{"compound": "wurtzite GaN", "space_group": "P63mc", "system": "P on N's site next to interstitial H, charge 0, spin 1/2, about Cs symmetry, nucleus: Ga with 3 N at 1.93 Å and 1 P at 2.22 Å, 2.51 Å from the atom with the most spin, mean of 2 alike", "method": "PBEsol on HSE06 geometries", "remark": "this charge is never the stable one; the isotropic part lacks core polarization", "gallium-69 contact hyperfine constant [MHz]": 104, "⁶⁹Ga anisotropic hyperfine parameter b (A∥ = a + 2b) [MHz]": 7.01}